Simulation summary

Q: What does HSE12 give for a sheet of MgTe (R-3m) (2 layers)?
A: The ionization energy is 6.46 eV.

Q: What does DFT (PBEsol) give for a (100) slab of Ba2 Bi2 Mg1 (Cmc2_1) (thickness t = 9.9 Å)?
A: The ionization energy is 3.50 eV.

Task: estimate the hybrid DFT (HSE06) result for a (010) slab of Ag2 Ba2 Ca1 S4 (C2/m) (thickness t = 4.0 Å).
Answer: ionization energy 4.46 eV

Q: What does DFT-LDA give for a (110) slab of Ag1 Sn1 Te3 Y1 (P2_1/m) (thickness t = 7.6 Å)?
A: The ionization energy is 5.24 eV.